When RbAcMnSe3 (space group P21/m) is calculated with r²SCAN+rVV10, the average Bader volume of Rb is 28.9 Å^3, the average Bader volume of Mn is 14.9 Å^3, the average Bader volume of Ac is 26.1 Å^3 and the average Bader volume of Se is 41.4 Å^3.

When GdPuSe<sub>2</sub> (space group R-3m) is calculated with r²SCAN+rVV10, the net magnetization is 0.16 T and the P(E<sub>F</sub>) is -61 %.